Simulation summary

r2SCAN predicts that O-site N with added F close to the a-HfO2/a-In2O3 interface (2.3 Å into the amorphous In2O3 from interface 1) (remark: one site in one model; includes a wider rearrangement of the stack; an unsure charge correction; its depth differs with its charge; not checked against measurements) has a F binding energy relative to interstitial F 5.8 Å into a-In2O3, positive if bound, EF at the VBM of a-In2O3 of 2.03 eV.